NaAlW2O8 (space group P2/c) by r²SCAN+U -> shear modulus 56 GPa, tensile modulus 143 GPa
Ba2LaO3 (space group Immm, No. 71) by r2SCAN meta-GGA -> shear modulus 45 GPa, tensile modulus 115 GPa
Fe6CoAl (space group R3m, No. 160) by r2SCAN meta-GGA -> shear modulus 84 GPa, tensile modulus 218 GPa
Sr16Co7MnTe8O48 (space group P-1) by r²SCAN+U -> shear modulus 58 GPa, tensile modulus 153 GPa
MnCoP (space group Pnma, No. 62) by r2SCAN meta-GGA -> shear modulus 114 GPa, tensile modulus 281 GPa
L12 Ni3Ge (space group Pm-3m, No. 221) by DFT (PBEsol) -> shear modulus 97 GPa, tensile modulus 254 GPa
Zr4C3N (space group R-3m, No. 166) by r²SCAN+rVV10 -> shear modulus 184 GPa, tensile modulus 440 GPa
Cu6TiO8 (space group I422, No. 97) by r2SCAN meta-GGA -> shear modulus 37 GPa, tensile modulus 102 GPa
Zr16GeSi7 (space group I422, No. 97) by r2SCAN meta-GGA -> shear modulus 96 GPa, tensile modulus 231 GPa
Cu2HgSiSeS3 (space group Cm, No. 8) by r²SCAN+rVV10 -> shear modulus 28 GPa, tensile modulus 76 GPa
Y2CrSbO7 (space group Imma, No. 74) by r²SCAN+U -> shear modulus 112 GPa, tensile modulus 281 GPa
hafnium indium carbide MAX phase by DFT (PBEsol) -> shear modulus 100 GPa, tensile modulus 243 GPa